RhGeTe (space group No. 61) was studied in r²SCAN+rVV10, where its formation energy equals -0.54 eV/atom.
Within r²SCAN+rVV10, Gd₃InO₆ (space group No. 148) is found to have a net magnetization of 0.00 μB per atom.
The (112̄3) facet of RbIO₃ (space group No. 160) was studied in r²SCAN+rVV10 (remark: may be polar), where its surface energy equals 0.53 J/m².
La6Al11TaO28 (space group C2) was studied in DFT-r2SCAN, where its volumetric mass density equals 5.10 g cm⁻³, its ΔE vs. competing phases equals 35 meV atom⁻¹ and its E_coh per atom equals 6.74 eV/atom.
Cu₂HgGeTe₂S₂ (space group No. 5) (temperature: 300, mass of: Hg, mass: 112.4) was studied in Boltzmann equation in r²SCAN, with Hg's mass set to 112.4 (remark: without scattering by electrons), where its r2SCAN lattice thermal conductivity κ_lat in the b direction at 300 K from the Boltzmann transport equation with one element's mass altered equals 2.09 W/(m·K) and its κL along c at 300 K (r2SCAN BTE, mass of one atomic species changed) equals 2.22 W/(m·K).
Cu₃AlSe₄ (space group No. 121) was studied in DFT-r2SCAN, where its bulk modulus equals 74 GPa.
The (21̄1̄2) facet of YTiSbO₆ (space group No. 149) was studied in DFT-r2SCAN, where its surface energy equals 1.15 J/m².
ScSbTe3 (space group R3m) was studied in r²SCAN+rVV10, where its atomic volume equals 31.3 A^3/atom.
Al₂BiSb (space group No. 122) was studied in DFT-HSE06, where its computed min. direct gap equals 1.27 eV.
In experiments on BaNb2O6 (phase not stated), the density is 5.44 g/cm³. Within DFT-r2SCAN, BaNb₂O₆ (space group No. 51) is found to have a volumetric mass density of 5.48 g cm⁻³, a ΔE vs. competing phases of 36 meV atom⁻¹ and an E_coh per atom of 6.63 eV/atom.
SrPrVO₄ (space group No. 107) was studied in DFT-HSE06 (remark: 4f levels left out), where its computed energy gap equals 1.91 eV.
Experiment gives Ca4Nb2O9 (phase not stated) a static permittivity of 28 (ceramic, microwave frequency). Ca₄Nb₂O₉ (space group No. 165) was studied in DFT-r2SCAN, where its εs equals 13.7.
Within DFT-HSE06, CdInPSe (space group R3m) (temperature: 300) is found to have a HSE06 BTE lattice thermal conductivity κL in the best-conducting direction at 300 K of 12.88 W/(m·K), a direction-averaged LTC in the isotopically pure limit at 300 K (phonon BTE at the HSE06 level) of 12.52 W/(m·K), a proportion of heat-carrying phonon scattering due to 4-phonon interactions at 300 K (Peierls-Boltzmann equation, HSE06 hybrid functional) of 17.1 %, a phonon mean-free-path at a normalised accumulated thermal conductivity of 0.5 at 300 K (Peierls–Boltzmann equation, HSE06) of 209.0 nm, a 300 K lattice thermal conductivity (LTC) along a from the Peierls–Boltzmann equation using HSE06 of 12.88 W/(m·K) and a lattice thermal conductivity along the b axis at 300 K from the Boltzmann transport equation with HSE06 of 12.88 W/(m·K).
Within DFT-r2SCAN, double perovskite Sr₂MgWO₆ (space group No. 87) (gap: HSE06, wavelength: 532, thickness: 500) is found to have a computed Kane parameter Ep for the transition across the lowest direct bandgap of 0.00 eV.
The (112̄) facet of CaEuTbNbO₆ (space group No. 2) was studied in DFT-r2SCAN (remark: 4f levels left out), where its valence band maximum below the vacuum level equals 2.50 eV.
The (110) facet of Os₃Ge₇ (space group No. 229) was studied in DFT-r2SCAN, where its work function φ equals 4.59 eV.